Calculated properties

formula; space group; case; measured; method; remark; formation energy [eV/atom]
Hf₂Ni₄ZnGa; P3̄1m; -; -; DFT-PBEsol; -; -0.54
In4BNP4; R3m; -; -; PET-OMat-S (machine-learned potential); -; 0.09
TiCrIrZn; F-43m; -; -; PET-OMat-S (machine-learned potential); -; -0.39
RbKH₂I₄; I4; -; -; MACE-MPA-0 (machine-learned potential); -; -0.90
Cd₃HgZnS₅; R3m; -; -; DFT (LDA); doubtful: it includes the strain energy of another functional's geometry; -0.69
InGa3P2Sb2; Cc; -; -; DFT (r2SCAN); -; -0.26
YAlTa2O8; P2; -; -; RPA@r2SCAN; -; -3.29
CaGe2Te3; Immm; -; -; WC; doubtful: it includes the strain energy of another functional's geometry; -0.57
WN; Pnma; -; WN (phase not stated): formation enthalpy = -24 kJ/mol, or -0.124 eV/atom; MACE-MPA-0 (machine-learned potential); doubtful; -0.22
Li₂MgCl₄; Cmmm; -; -; PBEsol+D3(BJ); doubtful: it includes the strain energy of another functional's geometry; -2.00
PbSnZn2Se4; R3m; -; -; PET-OMat-S (machine-learned potential); doubtful: it relaxed to a cell whose proportions differ from the given one's by over 8%; -0.44
ZrRuSi; Imm2; -; -; MACE-MPA-0 (machine-learned potential); -; -0.68
Mg₃Cu₄Sn; I4/mmm; -; -; SOGGA; -; -0.07
Ir₂Mo₂Si₃Ge; P4mm; -; -; vdW-DF-cx; doubtful: it includes the strain energy of another functional's geometry; -0.21
Ti₂PdAgGa₄; Amm2; -; -; DFT (r2SCAN); -; -0.33
Pb₄SSe₂Te; Imma; Imma-type order, 46% pairs of dissimilar atoms; -; PET-OMAD-S (machine-learned potential); -; -0.47